Simulation summary

When In3GaBP2As3 [C2] is calculated with r²SCAN, the mean distance from Ga to its 4 nearest neighbours is 2.502 Å and the mean distance from B to its 4 nearest neighbours is 2.149 Å.
When ordered Al1.5Ga0.5Se2Te0.5S0.5 [#6] is calculated with HSE06, the mean distance from Ga to its 4 nearest neighbours is 2.446 Å and the mean distance from Al to its 4 nearest neighbours is 2.422 Å.
When AgGaTe2 [#14] is calculated with HSE06, the mean distance from Ga to its 4 nearest neighbours is 2.645 Å.